## CuAl5Se8 (C2)
r²SCAN results
electron density of states mass: 0.29 m_e
effective density of conduction states at 300 K: 3.9e+18 per cm³
distance to the next conduction band: 0.19 eV
hole mass: 1.7 m_e
hole density of states mass: 3.8 m_e
effective density of valence states at 300 K: 1.9e+20 per cm³

## Ba2LaPaO6 (P2_1/c, #14)
r²SCAN results
electrons per atom (filled shells, Pa 6d): 1.7
band centre from the valence band top (filled shells, Pa 6d): -2.49 eV
electrons per atom (filled shells, Pa 5f): 1.5
band centre from the valence band top (filled shells, Pa 5f): -1.33 eV
electrons per atom (filled shells, O 2p): 4.9
band centre from the valence band top (filled shells, O 2p): -1.50 eV

## Al2TiI6Br2 (C2/m, #12)
r2SCAN+U+rVV10 results
nearest neighbours (Al–Br): 2.35 Å
nearest neighbours (Al–I): 2.50 Å
nearest neighbours (Ti–Br): 2.75 Å

## Hf2Pd2Sn (P4/mbm)
r²SCAN results
mean Bader charge (Hf): 1.70 e
mean Bader charge (Pd): -1.50 e
mean Bader charge (Sn): -0.38 e

## Pd7Sn (Fm-3m, #225)
r²SCAN results
plasma frequency: 3.54 eV
rms Fermi velocity: 2.67 ×10⁵ m/s
resistivity times mean free path: 12.2 ×10⁻¹⁶ Ω m²

## V2Cr3 (I4/mmm, #139)
r²SCAN results
interband ε2 (3 eV): 32
interband ε2 (5 eV): 9.4

## Cu10MgO2(PO4)6 (P-1, #2)
r2SCAN+U results
nearest neighbours (P–O): 1.50 Å
nearest neighbours (Cu–O): 1.85 Å
nearest neighbours (Mg–O): 2.00 Å

## La3Au4Si4 (Immm, #71)
r²SCAN results
mean Bader charge (La): 1.56 e
mean Bader charge (Au): -0.84 e
mean Bader charge (Si): -0.33 e

## Au6AlGe2 (C2/m, #12)
r²SCAN results
quadrupole coupling size (Ge): 27.9 MHz
highest NQR line (Ge): 4.36 MHz

## Ca2LaYSe4 (P2/m, #10)
r2SCAN+rVV10 results
resistivity times mean free path along worst axis: 27.7 ×10⁻¹⁶ Ω m²

## K3SbCl7 (Cm, #8)
r2SCAN+rVV10 shifted to the HSE06 gap results
refractive index at long wavelengths: 1.90
electronic permittivity: 3.62
refractive index at 589 nm: 1.50
birefringence at long wavelengths: 0.169
birefringence at 589 nm: 0.883
onset of direct absorption at 1 per μm: 0.97 eV

## Tl2U3O8(IO3)4 (P-1, #2)
r²SCAN results
elastic constant (C45): -0.3 GPa
elastic constant (C46): 1.2 GPa
elastic constant (C56): -4.4 GPa

## ZnGa2Se2S2 (C2)
r²SCAN results
r2SCAN gap without the coupling: 2.33 eV

## Ba4Sb2SiS11 (Cmc2_1, #36)
HSE results
calculated least direct gap: 2.48 eV
calculated band gap with spin-orbit coupling: 2.45 eV
calculated least direct gap with spin-orbit coupling: 2.47 eV

## Ti6As2O (C2/m, #12)
r²SCAN results
permittivity at 633 nm (ε1): -0.51
permittivity at 633 nm (ε2): 24

## Sr2Cu3AgGa4 (P-4m2)
r²SCAN results
plasma frequency: 5.47 eV
rms Fermi velocity: 6.96 ×10⁵ m/s
resistivity times mean free path: 11.9 ×10⁻¹⁶ Ω m²
lowest plasma frequency: 4.18 eV
highest plasma frequency: 6.02 eV
resistivity times mean free path along best axis: 9.55 ×10⁻¹⁶ Ω m²